Calculated properties

Formula & Theory & d_min (film–substrate) [Å] & Potential step due to the interface dipole [eV] \\
\hline
β-Mo2N(101) on a trigonal La2O3(0001) substrate & r2SCAN+rVV10 & 2.03 & 0.88 \\
NaTl-type LiGa(110) on a rock-salt MgO(100) substrate & r2SCAN+rVV10 & 1.94 & 1.14 \\